Simulation summary

formula & space group & case & method & remark & DOS near E$_{F}$ (about ±0.2 eV) [states/eV per atom] \\
\hline
PdNiSi2 & Pmn21 & (100) surface, 10.2 Å film & RPBE & - & 0.368 \\
monoclinic Ti$_{2}$GaSeS$_{2}$ & C2, #5 & - & DFT (PBEsol) & - & 0.650 \\
Sr2AuC & Cmcm & - & DFT (PBE) & - & 0.695 \\
hexagonal Mg$_{5}$Pb (10$\bar{1}$0) & P$\bar{6}$2m, #189 & 4.8 Å film & DFT-LDA & doubtful & 0.389 \\